Calculated properties

| Crystal | Symmetry | System | Functional | Result |
|---|---|---|---|---|
| ordered Si0.5Ge0.375Sn0.125 | #35 | neutral missing Ge atom (next to 1 Ge, 2 Si and 1 Sn), 32-atom cell | DFT-HSE06 | theoretical energy gap between occupied and unoccupied states 0.000 eV |
| V5Mo4Rh | P4/mmm | (110) surface, 8.6 Å film | DFT-r2SCAN | average DOS within approximately ±0.2 eV of the Fermi level 0.923 states/eV per atom |
| ordered MoS0.5Se1.5 | #156 | - | r2SCAN+D3(BJ) | lattice parameter a 3.268 angstrom; lattice parameter c 12.83 angstrom |
| Ag2HgSiS2Se2 | #42 | Te on the S site, 1 in 8 | DFT-r2SCAN | ΔE_sub 0.65 eV |